First-principles data

According to HSE, a (112̄0)-oriented surface of Co1 Ni4 Pd1 (P3m1) (t_film = 5.1 Å) (remark: doubtful: it includes the strain energy of another functional's geometry) has a surface energy γ of 1.51 J/m^2.
According to r2SCAN+D3(BJ), an As atom occupying a Te lattice site (site 1 of 4) in Se1 Te1 Zr1 (Cm) (1 of 12 replaced) has a lattice parameter a of 14.65 angstrom, a lattice parameter b of 3.860 angstrom, a length of lattice vector c of 13.48 angstrom, an average nearest-neighbor distance at the 3-coordinate dopant site of 2.639 angstrom and a relative variation of the volume per atom of -1.619 %.
According to HSE06+D3, As4 S5 Te1 (Cm) has a V/N of 23.1 A^3/atom.
According to LDA+U, a (110)-oriented surface of wolframite NiWO₄ (t_film = 7.1 Å) (remark: not the ground state) has an ionization energy of 7.75 eV.
At the LDA level, Rb2TiBr6 (Fm-3m) shows an E_f of -1.81 eV per atom. Experimentally, it has a formation enthalpy of -1517 kJ/mol.
According to r²SCAN, Au4 W1 (I4/m) has a V/N of 17.0 A^3/atom.
At the DD-RSH-CAM level, a Te atom occupying a Si lattice site (site 1 of 3) in 6H-SiC (1 of 24 replaced) shows a calculated widest DOS gap near the Fermi level EF of 1.942 eV, a calculated HOMO-LUMO gap of 0.000 eV and a maximum local spin moment of 0.000 μ_B. When undoped SiC (α (mainly 6H), P63mc) is measured, the band gap is 2.86 eV (298 K).
At the r2SCAN+SOC level, an In atom occupying a Ti lattice site (7-fold site) in B4 Ti3 (C2/m) (1 of 15 replaced) shows a density of states N(E) averaged over approximately EF ± 0.4 eV of 0.336 states/eV per atom.
At the TASK level, a (001)-oriented surface of In1 Mo1 O4 (P2₁/c) (t_film = 3.6 Å) shows a maximum local spin moment of 0.865 μ_B.
At the r²SCAN level, a Pb atom occupying a Ga lattice site (site 5 of 7) in As3 Ga7 Sb4 (Cm) (1 of 21 replaced) shows a lattice parameter a of 7.327 angstrom, a lattice parameter b of 4.228 angstrom, a length of lattice vector c of 24.32 angstrom, an average nearest-neighbor distance at the 4-coordinate dopant site of 2.830 angstrom and a relative variation of the volume per atom of 2.035 %.
According to HISS, a Hf atom occupying a Nb lattice site (site 2 of 2) in Ir2 Nb5 Ta1 (P4̄m2) (1 of 20 replaced) has a density of states N(E) averaged over approximately EF ± 0.4 eV of 0.379 states/eV per atom.
At the r2SCAN+rVV10 level, I5 K2 Mn1 (I4mm) shows an average electron effective mass of 0.80 m0.
At the GGA-PBEsol level, Ga substituting for Zn in LaAu4ZnAl2 (R-3m) (1 in 4) shows a substitution energy E_sub of 0.28 eV.
According to HSE, a Sn atom occupying a P lattice site (site 3 of 5) in Al4 As1 In4 P7 (P2) (1 of 14 replaced) (remark: doubtful) has a calculated widest DOS gap near the Fermi level EF of 0.620 eV and a net spin magnetization integrated over the cell of 1 μ_B.
According to r2SCAN+D3(BJ), AtBr2Cl (Cmc21) (remark: doubtful: it relaxed to a cell whose proportions differ from the given one's by over 8%) has a calculated E_gap of 1.41 eV.
According to GGA-PBEsol, Al6 Co1 Fe5 (Cmmm) has a V/N of 11.5 A^3/atom.
At the r²SCAN level, a (112̄0)-oriented surface of Co1 Nb1 Ru1 (P6₃/mmc) (t_film = 8.4 Å) shows a surface energy γ of 2.64 J/m^2.
At the GGA-PBEsol level, Y3Zn2Ga (C2/m) shows a Debye temperature derived from elastic moduli of 302.9 K.
According to MACE-MPA-0 (machine-learned potential), Cu2 Mg1 S2 Si1 Te2 (Fmm2) has a K0 of 50 GPa.
At the HSE level, a (100)-oriented surface of Nb6 Rh1 W1 (I4/mmm) (t_film = 11.4 Å) shows a density of states N(E) averaged over approximately EF ± 0.2 eV of 0.790 states/eV per atom.
According to MS0, a neutral Mo vacancy (next to 5 S and 1 Te) in a sheet of Mo3 S5 Te1 (27-atom simulation cell) (remark: doubtful) has an ionization energy of 5.06 eV.
At the GGA-PBEsol level, double perovskite Ca₂AlNbO₆ shows a V/N of 11.0 A^3/atom.
At the v2-sregTM level, a (100)-oriented surface of Ag4 In5 (C2/m) (t_film = 5.0 Å) shows a density of states N(E) averaged over approximately EF ± 0.2 eV of 0.449 states/eV per atom.
At the HSE level, ScFeO3 (Pnma) shows a magnetic moment of 1.00 μB per atom.